Calculated properties

Ti4InC2 (space group Cmcm) | r2SCAN | density: 5.65 g/cm³ | energy above competing phases: 125 meV/atom | cohesive energy: 5.85 eV/atom | states at Fermi level: 0.54 per eV per atom
MgPt2 (space group Fd-3m, cubic) | r2SCAN | density: 13.35 g/cm³ | energy above competing phases: 150 meV/atom | cohesive energy: 4.92 eV/atom | states at Fermi level: 0.65 per eV per atom
Nb5Al2C3 (space group R-3m, rhombohedral) | r2SCAN | density: 6.63 g/cm³ | energy above competing phases: 1 meV/atom | cohesive energy: 6.84 eV/atom | states at Fermi level: 0.29 per eV per atom
LiSc2O (space group R-3m) | r2SCAN | density: 2.74 g/cm³ | energy above competing phases: 158 meV/atom | cohesive energy: 4.58 eV/atom | states at Fermi level: 0.35 per eV per atom
2H delafossite AuAlO2 | r2SCAN+rVV10 | density: 9.63 g/cm³ | energy above competing phases: 19 meV/atom | cohesive energy: 5.44 eV/atom
W7Mo24Pt (space group Fm-3m, cubic) | PBEsol | density: 12.75 g/cm³ | energy above competing phases: 35 meV/atom | states at Fermi level: 0.73 per eV per atom
Li2BaMnV2O8 (space group P-3, trigonal) | r2SCAN+U | density: 4.15 g/cm³ | energy above competing phases: -2 meV/atom
Y3NiZn3Ge2 (space group P-62m, hexagonal) | r2SCAN | density: 6.51 g/cm³ | energy above competing phases: -14 meV/atom | cohesive energy: 3.95 eV/atom | states at Fermi level: 0.36 per eV per atom
Li2GeVO5 (space group P4/nmm, tetragonal) | r2SCAN+rVV10 | density: 3.83 g/cm³ | energy above competing phases: 18 meV/atom | cohesive energy: 5.29 eV/atom
KCd4Ga5S12 (space group P1, triclinic) | r2SCAN+rVV10 | density: 3.96 g/cm³ | energy above competing phases: 9 meV/atom | cohesive energy: 3.55 eV/atom [experiment: KCd4Ga5S12 (hexagonal axes, rhombohedral, R3): density = 3.961 g/cm³ (calculated from X-ray cell)]
CeBi3Se6 (space group P21/m, monoclinic) | r2SCAN+rVV10 | density: 7.10 g/cm³ | energy above competing phases: 5 meV/atom | cohesive energy: 3.70 eV/atom
Ta2Cr (space group P42/mnm) | r2SCAN+rVV10 | density: 14.13 g/cm³ | energy above competing phases: 82 meV/atom | cohesive energy: 6.73 eV/atom | states at Fermi level: 0.84 per eV per atom